optB86b-vdW gives a bilayer of ZrSSe (Se-Zr-S from the bottom) on ZrSSe (S-Zr-Se from the bottom) in AbC AbC stacking (sites lettered from the bottom, anions in capitals) (remark: not checked against measurements) a rigid-layer shear (C) mode frequency of 20.8 cm⁻¹ and an interlayer breathing frequency ω_LB in the rigid-layer model of 36.6 cm⁻¹.

rev-vdW-DF2 gives a bilayer of GaSe-type GaInSe2 (Se-Ga-In-Se from the bottom) on GaSe-type GaInSe2 (Se-In-Ga-Se from the bottom) in AbbA BaaB stacking (sites lettered from the bottom, anions in capitals) (remark: not checked against measurements) a rigid-layer shear (C) mode frequency of 12.0 cm⁻¹ and an interlayer breathing frequency ω_LB in the rigid-layer model of 24.2 cm⁻¹.

rev-vdW-DF2 predicts that a bilayer of α-In2Se3-type In2Te3 (fourfold side up) on α-In2Se3-type In2Te3 (fourfold side down) in AbBcA CaBbC stacking (sites lettered from the bottom, anions in capitals) (remark: not checked against measurements; a layer's own planes slip at some shifts, so it may keep its form only by symmetry) has a rigid-layer shear (C) mode frequency of 10.1 cm⁻¹ and an interlayer breathing frequency ω_LB in the rigid-layer model of 19.3 cm⁻¹.